Calculated properties

Formula & Symmetry & Case & Theory & Remark & Result \\
\hline
clean InP(110) surface & - & F atom (bonded to In of the surface) of reacted XeF2 (split into Xe (with no bond to the surface), F (on P) and F (on In)), surface coverage 0.68 nm⁻² & PBEsol ΔSCF on r2SCAN+rVV10 geometries & its lab check passed, but had no case like this; other products may be lower & binding energy E$_{b}$ of the fluorine 1s level with respect to the vacuum level of the surface without adsorbates (calibrated to one measured line) 687.53 eV \\
Al-substituted m-phase Hf$_{0.5}$Zr$_{0.5}$O$_{2}$ (P21/c) with an Al cation fraction of 6.25% and a compensating O-vacancy fraction of 1.56% & - & -2% biaxial strain relative to the polar phase's (001) plane, lowest-energy orientation for this phase, one Hf$_{15}$Zr$_{15}$Al$_{2}$O$_{63}$ SQS cell & r²SCAN & not checked against measurements & pseudocubic short-axis length 4.929 Å; b$_{pc}$ (a$_{pc}$ ≤ b$_{pc}$ ≤ c$_{pc}$) 5.155 Å; max(a$_{pc}$, b$_{pc}$, c$_{pc}$) 5.366 Å \\
reaction 1/2 [RhCl(PF3)2]2(g) + 3/2 Al(C2H5)3(g) → RhAl(s) + 1/2 Al(C2H5)Cl2(g) + 2 PF3(g) + 2 C2H4(g) + 2 C2H6(g) & - & - & CCSD(T) with measured sublimation enthalpies and rev-vdW-DF2's formation energy of the solid & - & Δ$_{r}$H(298 K) -2.18 eV \\
amorphous hydrogenated silicon carbonitride (a-SiCN:H) containing 21 at.% hydrogen (Si$_{46}$N$_{32}$C$_{26}$H$_{28}$ model) & - & reaction Si-H + H2O → Si-OH + H2 of one molecule with one Si-H bond, at one 1.49 Å bond picked for a low transition state and for a low product, with the attacked Si bonded to 1 H and 3 N, and the leaving H to 1 Si & PBE0-D3(BJ) on r2SCAN+rVV10 geometries & barely checked against measurements; the glass is a bond-switching model; this glass's gap and easiest reactions may be those of defects; probably about 0.2 eV too low, to judge by coupled cluster on molecules & transition-state energy relative to the gas-phase molecule and pristine glass 0.87 eV; energy barrier relative to the most stable pre-reaction complex at the bond 1.53 eV \\
a-InGaO (In:Ga = 1:1) & - & O atom (neighbours Ga at 1.90 Å (which has 4 O), Ga at 1.92 Å (5 O), In at 2.07 Å (5 O)), quenched sample no. 1, free of defects, convolved with a 1 eV broadening function, energies calibrated on the observed peak of ZnO & r2SCAN with half a core hole & not checked against measurements; a learned potential made the glass & oxygen K-edge photoabsorption cross section at peak 1 of 4 1.00 Mb; absolute height of the 2nd of 4 peaks in the oxygen K-edge absorption spectrum 0.99 Mb; O K-edge XAS peak height (absolute cross section, 3rd of 4 peaks) 0.93 Mb; σ$_{peak}$ (O K-edge, peak 4 of 4) 0.51 Mb \\
Ta$_{2}$N & P$\bar{3}$m1, trigonal & Al randomly substituted for Ta, 12.1 defects per 100 lattice sites, i.e. 18% of the Ta sublattice & PBEsol & - & crystallographic density D$_{x}$ 13.9 g/cm3; ΔV/V$_{0}$ vs. the defect-free crystal with equal site count (uncertainty ≥ 0.5 percentage points) -3.1 % \\
dissociative ionization of gaseous RuCl₃(OH) by electron impact to give RuCl₃ + OH⁺ + 2 e⁻ & - & - & CCSD(T)//ωB97X-D3(BJ) & not checked against measurements; some of this molecule's thresholds have a large triples correction & thermochemical threshold E$_{th}$(0 K) 15.58 eV \\
gaseous ZnEt(iPr)⁻ & - & doublet, anion of: ethyl(isopropyl)zinc & ωB97X-D3(BJ) & more diffuse functions might bind the anion more; the ion is at best metastable & length of the shortest bond between central Zn and ligand C 2.025 Å; maximum Zn–C distance (central atom to ligand) 2.037 Å; angle between two Zn–C bonds 132 ° \\
third transition state in the aqueous cleavage of the Si-O bond of SiF-O at a corner of the cage Si4O6, whose other corners bear H (a cluster model of SiO2) by HF2⁻ & - & 3 further explicit waters, etchant at 1 mol/L, associative path; at this point: Si-O breaks and H transfer & B3LYP-D4/C-PCM & - & Si(central)–O(leaving) bond length 1.963 Å; abs(ν$_{imag}$) 557 cm⁻¹ \\
CH$_{3}$N(CH$_{2}$)CH$_{3}$* dissociation to CH$_{3}$N(CH)CH$_{3}$* + H* at the (0001) surface of cobalt & - & - & r2SCAN+rVV10//rev-vdW-DF2 & not checked against measurements & ΔE$_{rxn}$ (species adsorbed separately) 0.03 eV \\
a-InGaO (In:Ga = 2:1) & - & In atom (neighbours O at 2.10, 2.21, 2.22, 2.22 and 2.33 Å; H at 1.88 Å; nearest metal Ga at 3.04 Å; 1.88 Å from the defect) at an O vacancy holding two H (charge 0; as two H on metals; the missing O was bonded to 3 In and 1 Ga; nearest metals Ga at 1.9 Å, In at 2.2 Å, In at 2.3 Å, In at 2.5 Å and In at 3.4 Å) & LAK ΔSCF on r2SCAN geometries & not checked against measurements; a learned potential made the glass & In 3d binding energy relative to the average for indium in the defect-free film 0.42 eV \\
wurtzite AlN co-doped with Ca (8.33% of cation sites) and Zr (8.33% of cation sites) & - & (0001) film, ε$_{xx}$ = ε$_{yy}$ = +2%, single SQS cell (Al$_{40}$Ca$_{4}$Zr$_{4}$N$_{48}$) & r2SCAN+rVV10 & - & mean Born effective charge of nitrogen at right angles to the c axis -2.65 e; average cc component of the Born effective charge tensor of N -2.85 e \\
a-HfO$_{2}$ slab with 6.7 surface OH per nm² & - & reaction O-H* + Hf(NMe2)4 → O-Hf(NMe2)3* + HNMe2 (Hf(NMe2)4 = tetrakis(dimethylamido)hafnium) at a full inhibitor layer of methanesulfonic acid (bound by MeSO3H + OH* → CH3SO3* + H2O; 4.2 per nm²), supercell area of 1.19 nm² & HSE06-D3(BJ)//r2SCAN+rVV10 & not checked against measurements; a surface atom is drawn up, over an unknown barrier; from a constrained structure, not a true saddle; one patch of a glass that a learned potential made; the top may be a constrained point on the way into the layer & saddle-point energy relative to the isolated reactants 0.24 eV; E$_{TS}$(inhibited) − E$_{TS}$(uninhibited), each at its best site 2.30 eV \\
a-InGaZnO (In:Ga:Zn = 5:1:6) & - & O atom (of a hydroxyl; neighbours In at 2.14 Å (which has 5 O), In at 2.20 Å (6 O), Zn at 2.47 Å (5 O); H at 0.994 Å; 0.99 Å from the defect) at interstitial H (charge +1; as a hydroxyl; nearest metals In at 2.5 Å, In at 2.7 Å, In at 2.7 Å, Zn at 2.8 Å and Zn at 3.0 Å) & r2SCAN with a full core hole & such values missed their lab check; a learned potential made the glass & shift in the O K-edge absorption threshold with respect to the same atom without the defect 1.64 eV; O K-edge XAS spectral centroid relative to that of the same atom in the absence of the defect 1.37 eV \\
tetragonal (P42/nmc) HfO2 with Ca on 6.25% of the cation sites and Mo on 6.25% of the cation sites & - & stress-free, one quasi-random Hf28Ca2Mo2O64 cell & r²SCAN & not checked against measurements; the tetragonal cell is distorted, and is tetragonal only on average; the cell is held, and may deform if free & average high-frequency dielectric constant ε$_{∞}$ 4.79 \\
CO adsorbate on the (0001) surface of α-quartz SiO$_{2}$ with a geminal silanol coverage of 9.7 per nm² & - & non-dissociative adsorption, θ = 0.70 nm⁻² & RPBE-D3//r2SCAN+rVV10 & the same calculation in r2SCAN+rVV10 missed its lab check & adsorption energy (negative if bound) -0.14 eV \\
wurtzite AlN with Mg on 25% of the cation sites and Hf on 25% of the cation sites, with the dopants confined to every second basal plane & - & stress-free, Al24Mg12Hf12N48 cell & LDA & not checked against measurements & cell parameter a 3.273 Å; unit-cell parameter c 5.082 Å \\
Ga$_{2}$O$_{3}$ in the amorphous state & - & O atom (bonded to 3 Ga; 2.43 Å from the defect) at an O vacancy holding two H (charge +2; as one H on metal and a hydroxyl; the missing O was bonded to 3 Ga; nearest metals Ga at 1.8 Å, Ga at 1.9 Å, Ga at 2.4 Å, Ga at 3.1 Å and Ga at 3.5 Å) & LAK on r2SCAN geometries & such values missed their lab check; a learned potential made the glass & ¹⁷O C_Q 6.15 MHz \\
cleavage of the Hf–O bond by H$_{2}$O$_{2}$ (O–O bond retained) in water for the Hf(OH)$_{2}$F-OHf(OH)$_{3}$ cluster model of HfO$_{2}$ & - & plus 3 explicit H2O, etchant conc. 1 M, route beginning with attachment of the incoming group to the metal & LC-ωPBE-D3(BJ)/SMD//B3LYP-D4 & this method missed its lab check; includes the metal's uptake of water; the metal may hold too few waters; forms with a further bridge, which can be much lower, were left out & Gibbs energy change ΔG for forming the prereaction complex from the separated reactants at 25 °C -56.7 kJ/mol; Gibbs free energy of the first intermediate (bond intact, new non-water ligand on the metal) relative to the separated reactants at 25 °C -77.8 kJ/mol; G$_{rel}$ of intermediate 2 after coordination of a new non-water ligand to the metal and before bond cleavage (25 °C, reference: separated reactants) -115.1 kJ/mol; ΔG‡ of TS3 (step with 2 H transfers) with respect to the separated reactants at 25 °C -62.6 kJ/mol; IM3 free energy (ΔG) measured from the separate reactants at 25 °C with a new group other than water attached to the metal before bond cleavage -60.7 kJ/mol; Gibbs energy of the fourth intermediate relative to the separated reactants (with the bond whole and a new group other than water on the metal, 25 °C) -58.3 kJ/mol \\
SiH3(NMe2) adsorbed on hydroxylated bixbyite In2O3(111), with 3.4 bridging OH per nm² & - & non-dissociative adsorption, θ = 0.56 nm⁻² & r2SCAN+rVV10 & not checked against measurements; a bond of the surface opens & adsorption energy (negative if bound) -1.52 eV \\
low-density amorphous InGaZnO$_{4}$ (5.53 g/cm³) & - & O atom (bonded to 2 Ga and 2 Zn at 1.86 to 2.29 Å), quenched sample no. 3, free of defects & r2SCAN with semicore states & such values missed their lab check; a learned potential made the glass & ¹⁷O C_Q -2.29 MHz \\
wurtzite AlN co-doped with Mg (16.7% of cation sites) and Si (16.7% of cation sites) & - & (0001) film, ε$_{xx}$ = ε$_{yy}$ = -3%, single SQS cell (Al$_{32}$Mg$_{8}$Si$_{8}$N$_{48}$) & LDA & not checked against measurements & ε$_{⊥}$(0) relative to c at fixed strain 7.99; static dielectric constant parallel to c at constant strain, ε$_{∥}$^S 9.31 \\
monoclinic (P21/c) ZrO2 with Mg on 3.12% of the cation sites and Ta on 6.25% of the cation sites & - & stress-free, one quasi-random Zr29Ta2MgO64 cell & r²SCAN & not checked against measurements & average high-frequency dielectric constant ε$_{∞}$ 4.85 \\
gas-phase dissociative ionization e⁻ + n-C3F7OCF=CF2 → CF2OCFCF2 + C2F5⁺ + 2 e⁻ & - & parent molecule: perfluoro(propyl vinyl ether) & B2GP-PLYP-D3(BJ)//ωB97X-D3(BJ) & this method's mean absolute error is over its lab check's limit & thermochemical threshold E$_{th}$(0 K) 13.04 eV \\
a free-standing (001) film of 6 cation layers cut from anatase (I41/amd) TiO2 & - & 2×2 cell, with 3 NH3 taken up on each face per 57 Å² cell & r2SCAN+rVV10 & not checked against measurements; sensitive to the arrangement of H & ⟨q$_{Bader}$⟩ of cations in cation layer 1 (numbered from the higher-E$_{vac}$ side) 2.29 e; ⟨q$_{Bader}$⟩ of cations in cation layer 2 (numbered from the higher-E$_{vac}$ side) 2.36 e; ⟨q$_{Bader}$⟩ of cations in cation layer 3 (numbered from the higher-E$_{vac}$ side) 2.36 e; ⟨q$_{Bader}$⟩ of cations in cation layer 4 (numbered from the higher-E$_{vac}$ side) 2.36 e; ⟨q$_{Bader}$⟩ of cations in cation layer 5 (numbered from the higher-E$_{vac}$ side) 2.36 e; ⟨q$_{Bader}$⟩ of cations in cation layer 6 (numbered from the higher-E$_{vac}$ side) 2.30 e \\
reaction SiF* + H* → HF* + Si* on Ni/Si-terminated NiSi(111) & - & - & harmonic transition-state theory on r2SCAN+rVV10//rev-vdW-DF2 & the same calculation in rev-vdW-DF2 missed its lab check on barriers & log10(k$_{f}$/s⁻¹) at 200 °C, per site at unit coverages -12.0; log10(k$_{f}$/s⁻¹) at 300 °C, per site at unit coverages -7.7; log10(k$_{f}$/s⁻¹) at 400 °C, per site at unit coverages -4.6; log₁₀(k_−1/s⁻¹), reverse step, per site with θ = 1 for each reacting adsorbate, T = 300 °C 8.3 \\
Cu & Fm$\bar{3}$m, cubic & foreign Sn atom on the (111) crystal face, non-reconstructed (557) slab, (100)-type close-packed steps, terraces 12.4 Å across, Sn_ad in a terrace fcc site, line density 1/(7.6 Å) parallel to the step & PBEsol & converged only to about 0.04 eV & work-function shift Δφ with respect to the clean surface -0.16 eV \\
amorphous In-Ga-Zn oxide (In:Ga:Zn = 4:2:3) & - & O atom (bonded to 2 In and 1 Zn; 2.94 Å from the defect) at interstitial H (charge -1; as a hydroxyl; nearest metals In at 2.4 Å, In at 2.5 Å, Ga at 2.9 Å, Ga at 2.9 Å and In at 3.1 Å) & LAK on r2SCAN geometries & such values missed their lab check; a learned potential made the glass; it may ionize in a larger cell; metals trap two of the electrons, and in HSE06 such forms are almost never as stable as charge +1; includes a lasting rearrangement of the glass & ¹⁷O C_Q 4.69 MHz \\
gas-phase dissociative ionization e⁻ + Mo(vinyl)F5 → Mo(vinyl)F4 + F⁺ + 2 e⁻ & - & - & PBE0-D3(BJ)//ωB97X-D3(BJ) & not checked against measurements & thermochemical threshold E$_{th}$(0 K) 20.45 eV \\
atomic F adsorbed on W(110), with half a layer of O in threefold hollows (2×1) & - & coverage of 0.88 nm⁻² & RPBE & not checked against measurements & adsorption energy (negative if bound) -4.39 eV; adsorption energy using one-half the total energy of free F$_{2}$ as the zero -3.41 eV \\
near-interfacial V_O defect with one F atom added, a-SiO$_{2}$ on a-InGaZnO$_{4}$ & - & 2.2 angstroms inside the InGaZnO$_{4}$ (amorphous) from interface 2 & HSE06 & one site in one model; shallow levels aren't counted & Fermi-level-independent charge state in the band gap of amorphous InGaZnO$_{4}$ 1 e \\
Si-doped o-ZrO$_{2}$ (Pca2₁) at 6.25% of the cation sites, with the dopants layered in successive adjacent cation planes perpendicular to b & - & supercell of Zr$_{30}$Si$_{2}$O$_{64}$, σ$_{ij}$ = 0 for all components & LDA & not checked against measurements & average high-frequency dielectric constant ε$_{∞}$ 5.39 \\